First-principles data

Calculations on the splitting of surface-bound NH₃ into surface-bound NH₂ and H on the molybdenum (321) surface already carrying 2.4 cyclopentadienyl ligands per square nanometer (in-plane cell area 1.67 nm²) with optB88-vdW//rev-vdW-DF2 (remark: the same calculation in rev-vdW-DF2 missed its lab check on clean surfaces' barriers; the layer has a lower arrangement that the search missed; the clean surface's cell may differ in width) yield an energy of the transition state less that on the clean surface, both relative to the gas of 0.56 eV.
With LDA on r2SCAN+rVV10 geometries, we obtain for a free-standing (100) slab of polar orthorhombic (Pca21) Hf₀.₅Zr₀.₅O₂ with 6 cation layers (polar c axis, alternating Hf/Zr planes, 2 × (O → 2 F) per 26 Å² surface cell on each side) (remark: not checked against measurements; the bare film is only metastable) an energy change from the bare film (per O replaced by 2 F, taking up HF and giving off H2O, negative if favorable) of -2.368 eV.